| Compound | Symmetry | Case | Theory | Remark | Result | experimental value |
|---|---|---|---|---|---|---|
| ilmenite nickel titanium trioxide | R$\bar{3}$ | - | PBEsol+DMFT | not the ground state | maximum long-time d-shell magnetic moment in the paramagnetic phase 1.855 Bohr magnetons; largest instantaneous d-shell magnetic moment 1.899 Bohr magnetons | - |
| Co$_{2}$Pt$_{3}$Ni$_{4}$ | C2/m | neutral Pt vacancy (V$_\text{Pt}$) (next to 3 Co, 7 Ni and 2 Pt), 36-site supercell | LDA | - | electronic density of states near the Fermi level (within about 0.4 eV) 1.345 states/eV per atom; spin polarisation near the Fermi level -49.28 %; total magnetic moment per cell 28.47 Bohr magnetons; largest local spin magnetic moment μ$_{spin}$ 1.825 Bohr magnetons | - |
| Sc$_{5}$Ga$_{2}$N$_{7}$ | C2/m | - | r²SCAN | - | calculated lowest direct bandgap 1.563 eV | - |
| MnFeGa | I4mm | - | PET-OMat-S (machine-learned potential) | - | bulk modulus B 124 GPa | - |
| pyrochlore lanthanum stannate | - | Sr-on-La substitution (Sr$_\text{La}$), site fraction 1/8 | GGA-PBEsol | doubtful: the moment doesn't fit the electron count, so bands are partly filled on this k-mesh | calculated widest DOS gap near the Fermi level E$_{F}$ 2.840 eV; calculated energy separation between the highest filled and lowest empty states 0.000 eV | undoped La2Sn2O7 (pyrochlore, Fd-3m): band gap = 4.5 eV |
| RhPt12In3 | P4/mmm | - | LDA | - | electronic density of states near the Fermi level (within about 0.4 eV) 0.930 states/eV per atom | - |
| Hf$_{5}$Ru$_{4}$Zn | P4/mmm | neutral Hf vacancy (V$_\text{Hf}$) (site 1 of 3), 40-site supercell | GGA-PBEsol | - | electronic density of states near the Fermi level (within about 0.4 eV) 0.367 states/eV per atom | - |
| V$_{4}$AgS$_{8}$ | I$\bar{4}$m2 | (001) surface, 14.4 Å thick film | r²SCAN | - | workfunction 5.74 eV | - |
| Sc$_{2}$Rh$_{4}$ZnSn | R$\bar{3}$m | In-on-Zn substitution (In$_\text{Zn}$), site fraction 1/4 | N12 | - | electronic density of states near the Fermi level (within about 0.4 eV) 0.443 states/eV per atom | - |
| NbW$_{8}$ | - | (100) surface slab, film thickness ~10 Å | GGA-PBEsol | - | workfunction 4.43 eV | - |
| MgLa$_{2}$Zn | P4/mmm | - | HSE | - | electronic density of states near the Fermi level (within about 0.4 eV) 0.773 states/eV per atom | - |
| Ag2V4O11 | P-1 | Zr substituting for V (site 2 of 2), 1 in 8 | GGA-PBEsol | doubtful: it relaxed to a cell whose proportions differ from the given one's by over 8% | total magnetic moment per cell 1 Bohr magnetons; largest local spin magnetic moment μ$_{spin}$ 0.330 Bohr magnetons | - |
| Ti$_{3}$WRu$_{4}$ | R$\bar{3}$m | (11$\bar{2}$0) surface, 4.3 Å thick film | r²SCAN | - | electronic density of states near the Fermi level (within about 0.2 eV) 0.746 states/eV per atom | - |
| Ag$_{2}$GeS$_{2}$Se | Cmc2$_{1}$ | - | GGA-PBEsol | - | cell volume per atom 22.7 A^3/atom | - |
| PtNi5Ga2 | I4/mmm | neutral Ni vacancy (next to 4 Ga, 6 Ni and 2 Pt), 32-atom cell | r²SCAN | - | mean radial displacement of the defect's first coordination shell (positive outward) -0.017 Å; largest displacement magnitude among host-lattice atoms 0.058 Å | - |
| La2FeAlO6 | C2/m | Zn substituting for Al, 1 in 4 | r²SCAN | not the ground state | energy of substitution 5.24 eV | - |
| GdNi$_{4}$In | F$\bar{4}$3m | - | r²SCAN | - | electronic density of states near the Fermi level (within about 0.4 eV) 0.727 states/eV per atom; spin polarisation near the Fermi level 10.78 %; largest local spin magnetic moment μ$_{spin}$ 6.829 Bohr magnetons | - |
| Mg$_{12}$AuIn$_{3}$ | P4/mmm | Pb-on-In substitution (Pb$_\text{In}$) (site 1 of 2), site fraction 1/6 | GGA-PBEsol | - | electronic density of states near the Fermi level (within about 0.4 eV) 0.418 states/eV per atom | - |
| RbNaZnS$_{2}$ | C2/c | neutral S vacancy (V$_\text{S}$), 30-site supercell | HSE | - | calculated widest DOS gap near the Fermi level E$_{F}$ 2.407 eV; calculated energy separation between the highest filled and lowest empty states 2.407 eV | - |
| MgCd7S8 | P3m1 | Hg substituting for Cd (site 2 of 3), 1 in 14 | r²SCAN | - | energy of substitution 1.24 eV | - |
| Ca$_{2}$Pt$_{4}$GaSi$_{3}$ | C222 | In-on-Si substitution (In$_\text{Si}$) (5-fold site), site fraction 1/9 | optPBE-vdW | doubtful: it includes the strain energy of another functional's geometry | energy of substitution 0.79 eV | - |
| Cs$_{2}$OsCl$_{6}$ (cesium hexachloroosmate(IV)) | Fm$\bar{3}$m | - | GGA-PBEsol | - | single-crystal elastic constant C44 7.54 GPa; largest local spin magnetic moment μ$_{spin}$ 1.415 Bohr magnetons; Poisson's ratio (Hill) 0.277; longitudinal sound speed in the polycrystalline material 2.184 km/s; transverse wave speed c$_{T}$ in a polycrystalline solid 1.212 km/s; Debye temperature (elastic) 130.9 K | - |
| Pb$_{2}$FeTaO$_{6}$ (lead ferrotantalate) | I4/m | (100) surface, 11.2 Å thick film | r2SCAN+rVV10 | not the ground state | largest local spin magnetic moment μ$_{spin}$ 3.911 Bohr magnetons | - |
| Ru$_{2}$Co$_{3}$Ni$_{2}$ | Cm | - | HSE | - | calculated E$_{g}$ 0.00 eV | - |